When CuTlSe2 (P-4m2) (on the lattice of CuInSe2) is calculated with DFT-r2SCAN, the mean nearest-neighbor separation is 2.455 angstrom and the Tl-site bond length averaged over the 4 nearest neighbours is 2.672 angstrom. When In2AlNP2 (P3m1) is calculated with DFT-HSE06, the lowest zone-center optical phonon frequency (negative if imaginary) is 50.98 1/cm. We ran DFT-HSE06 on ordered Ta0.5Nb2.5Ir (I4/mmm) and found that its computed band gap Eg is 0.00 eV. When W4Ag (I4/m) is calculated with PET-OMAD-S (machine-learned potential), the formation energy from the elements is 0.42 eV/atom. We ran SevenNet-0 (machine-learned potential) on AlIn3O6 (R3) (remark: without LO-TO splitting) and found that its top zone-centre optical mode is 597 1/cm. We ran MS0 on MoAs2 (Cmc21) (remark: doubtful: it includes the strain energy of another functional's geometry) and found that its formation energy from the elements is -0.24 eV/atom. When CeCoGe3 (I4mm) (+1% uniaxial strain along [100]) is calculated with PET-OMat-S (machine-learned potential) (remark: without LO-TO splitting), the top zone-centre optical mode is 296 1/cm. When famatinite-type Cu3SbSe4 is calculated with DFT-r2SCAN, the lowest zone-center optical phonon frequency (negative if imaginary) is 60.25 1/cm. We ran DFT-r2SCAN on Li3RhO4 (Cmmm) (+1% biaxial strain in the (010) plane) and found that its frequency of the highest optical mode at Γ in the computed cell is 682.7 1/cm, its maximum local spin moment is 0.933 Bohr magnetons, its ΔE vs. the undeformed cell is 0.967 meV/atom and its average in-plane stress (σxx + σyy)/2 (tensile > 0) is 1.728 GPa. When LuScTa2O8 (I-4m2) is calculated with DFT-HSE06, the ρ_calc is 7.217 g/cm^3, the mean nearest-neighbor separation is 1.893 angstrom, the cell parameter a is 7.027 angstrom, the unit cell dimension c is 6.614 angstrom and the Ta-site bond length averaged over the 4 nearest neighbours is 1.839 angstrom. We ran DD-r²SCANH+SOC on Ca3Sn2PbTe6 (C2/m) ((001) biaxial strain, ε = -0.5%) and found that its computed smallest valence-to-conduction band gap at the same k-point is 0.173 eV. We ran DFT (LDA) on ordered In0.75Al0.25P0.5Sb0.5 (Cmm2) and found that its volume per atom is 27.7 Å3/atom.